Computed values

actinium beryllium aluminum oxide (AcBeAlO4) (space group I-4) / HSE06 / calculated band gap: 5.71 eV
strontium rhenium oxide (SrRe2O8) (space group P-3m1) / HSE06 / calculated band gap: 5.51 eV
CuGa2Al6 intermetallic (space group Immm) / r2SCAN / calculated band gap: 0.00 eV
KAgNpBr6 (space group P-31c) / HSE06 / calculated band gap: 2.37 eV
barium chromium protactinium oxide (Ba4CrPa3O12) (space group Im-3m) / HSE06 / calculated band gap: 0.22 eV
CeCrBO5 (space group C2/c) / HSE06 / calculated band gap: 1.96 eV
TlMoO6P (space group Fddd) / HSE06 / calculated band gap: 3.84 eV
La6Sb3As2P (space group C2/m) / HSE06 / calculated band gap: 0.00 eV